Calculated properties

6-atom Nb cluster on the Pt(111) surface (lowest form found, unreacted with the surface) was studied in GGA-PBEsol (remark: the same calculation in r2SCAN+rVV10 missed its lab check; the program warned about an electronic state), where its E_b = (E_slab + n E_atom − E_cluster/slab)/n equals 7.31 eV. Within HSE, the Pt(Al) defect in alpha-Al2O3 (net spin 1 μB at charge 0 and 2 μB at charge -1) (remark: such values missed their lab check) is found to have a ΔE_rel at q = 0, initial geometry q = -1 of 1.63 eV, a Huang–Rhys factor in charge state 0, starting from the geometry of charge state -1 of 29, an effective phonon frequency ħΩ for charge state 0 in the 0/-1 configuration coordinate diagram of 49 meV, a ΔE_rel at q = -1, initial geometry q = 0 of 1.73 eV, a Huang–Rhys factor in charge state -1, starting from the geometry of charge state 0 of 33 and an effective phonon frequency ħΩ for charge state -1 in the 0/-1 configuration coordinate diagram of 45 meV. Be on Ga's site next to P on N's site in wurtzite GaN (P63mc) (charge 0, Cs symmetry, local vibrational mode: the 5th highest of 6, in a phonon gap) was studied in r²SCAN, where its mode kinetic energy fraction on the defect Be equals 0.26, its fraction of the mode's kinetic energy on an N atom 1.74 Å from the defect's Be (larger fraction of 2 such atoms) equals 0.17, its kinetic energy distribution (KED) fraction for the more weakly contributing of 2 N atoms located 1.74 Å from the defect Be equals 0.17, its kinetic energy distribution (KED) fraction for one phosphorus atom 2.22 Å from the defect's beryllium equals 0.12, its squared amplitude of the normalised mass-weighted eigenvector on one N atom at a distance of 1.73 Å from the defect Be equals 0.02 and its mode KE fraction on one nearby Ga equals 0.02. gaseous NbF5(OH2) (name: aquapentafluoroniobium) was studied in binary-encounter-Bethe (BEB) theory on G0W0 levels//ωB97X-D3(BJ) (remark: not checked against measurements), where its electron-impact TICS at 15 eV equals 0.0480 Å², its electron-impact TICS at 20 eV equals 1.83 Å², its electron-impact TICS at 30 eV equals 5.52 Å², its electron-impact TICS at 50 eV equals 9.50 Å², its electron-impact TICS at 70 eV equals 11.3 Å² and its electron-impact TICS at 100 eV equals 12.1 Å². Within ωB97M-V/SMD//B3LYP-D4, aqueous-phase scission of the silicon–germanium bond in SiF3-Ge(GeH3)3 (a molecular model for SiGe) by the HF2⁻ ion (3 further explicit waters, etchant at 1 mol/L, associative path) (remark: this method missed its lab check; rough, as its top isn't a saddle; ωB97M-V's barriers for Ge and SiGe are far above those from measured etch rates) is found to have an in vacuo electronic energy contribution to the free energy of activation at 25 °C of -53.5 kJ/mol, a contribution of implicit solvation to the free energy of activation at 25 °C of 23.2 kJ/mol, a contribution of the zero-point energy change to the free energy of activation at 25 °C of 5.0 kJ/mol, a thermal enthalpy contribution to the Gibbs free energy of activation at 25 °C of 1.1 kJ/mol and an entropic barrier −TΔS‡ at 25 °C of 55.3 kJ/mol. Within r²SCAN, an O atom (bonded to 1 In, 1 Ga and 2 Zn; 3.25 Å from the defect) at an O vacancy (charge 0; the missing O was bonded to 2 In and 2 Zn; nearest metals Zn at 1.6 Å, In at 1.9 Å, In at 2.4 Å, Zn at 2.6 Å and Ga at 3.3 Å) in amorphous 1:1:2 indium-gallium-zinc oxide (remark: not checked against measurements; a learned potential made the glass; with the core hole its sign may differ) is found to have an initial-state contribution to the O 1s binding energy shift from the average over O atoms in the defect-free film of 0.04 eV and an initial-state O 1s core-level binding energy shift relative to the same atom in the defect-free structure of -0.14 eV. Within DD-PBE0 on HSE06 geometries, the Fe(Si) defect in 3C-SiC (3C polytype, charge -1, spin 5/2, about Td symmetry, nucleus: Fe with 4 C at 2.00 to 2.01 Å, part of the defect and with the most spin) (remark: transition-metal guests' couplings missed their lab check; the orbital term is left out, and may be large) is found to have an isotropic hyperfine constant a of iron-57 of -9.61 MHz and an anisotropic ⁵⁷Fe hyperfine coupling constant b (A∥ = a + 2b) of 0.00 MHz. Al(N(CH3)2) adsorbed on Al/Cu-terminated η2-CuAl(001) (axes b < c < a) was studied in rev-vdW-DF2 (remark: this method missed its lab check), where its formation energy w.r.t. Al(s) + CH4(g) + NH3(g) + H2(g) equals 0.63 eV.